First-principles data

| Formula | Symmetry | System | Functional | Remark | net magnetization [μB/atom] | experiment |
|---|---|---|---|---|---|---|
| Li2CaVF8 | I-4 | - | PBE+U | - | 0.08 | - |
| Ba2RuTaO6 | P4/mmm | - | PBEsol | - | 0.10 | - |
| Mo6Cr6Fe | R-3m | - | PBE | - | 0.00 | - |
| Pb2CoMgO4 | P4/mmm | - | PBEsol | - | 0.07 | - |
| MoBr3 | P63/mcm | under biaxial strain of -0.8% in the (10-10) plane | PBE+D3(BJ) | doubtful: the k-mesh, or the interpolation on it, may be too coarse | 0.54 | - |
| Ni4SiGeO8 | F-43m | under biaxial strain of -1.5% in the (001) plane | LDA | - | 0.57 | - |
| EuCo4Ni5In2 | P4/mbm | - | PBE+U | - | 0.06 | - |
| W3VS5Se3 | P3m1 | biaxially strained by +3% in the (0001) plane, cell otherwise fixed | rev-vdW-DF2 | - | 0.07 | - |
| Co2Ag2AlAs | P3m1 | - | LDA | doubtful | 0.00 | - |
| MnFeNi6 | Fm-3m | under biaxial strain of -1.5% in the (001) plane | PBE | - | 1.22 | - |
| Mg3NiRhO6 | R-3c | - | PBE+U | - | 0.09 | - |
| Mn2GaAl2Ge | P4mm | +1.6% biaxial strain in the (001) plane, other dimensions held | LDA | - | 0.67 | - |
| NdVO3 | Pm-3m | - | r2SCAN+rVV10 | - | 1.00 | - |
| VPt2Se4Te2 | P-3m1 | pressure: 4 GPa | PBE+D3(BJ) | - | 0.17 | - |
| MnPtNi6 | P4/mmm | pressure: 20 GPa | rSCAN | - | 1.02 | - |
| TiHf2NbO8 | C2/m | - | HSE03 | - | 0.08 | - |
| VS2 | - | sheet, +1.2% biaxial strain in its plane | r2SCAN | doubtful | 0.27 | - |
| L12 Ni3Fe | - | fixed Ni3Al cell | PBE | - | 1.19 | unstrained Ni3Fe (Cu3Au type, Pm-3m): saturation moment per atom 1.2 μB (0 K, ordered state) |
| Fe4Co8Ga3Si | R-3m | - | PBE | - | 1.31 | - |
| WV2MoO10 | - | sheet, -0.5% biaxial strain in its plane | rev-vdW-DF2 | - | 0.14 | - |
| TaNb3CrN5 | R3m | pressure: 4 GPa | r2SCAN | - | 0.20 | - |
| Li3Co2CuO6 | C2/m | - | PBEsol | - | 0.15 | - |
| Pb2BiVO6 | P4/mmm | at 6 GPa | r2SCAN | not the ground state | 0.11 | - |
| NiF2 | - | atomically thin sheet | TPSS | - | 0.67 | - |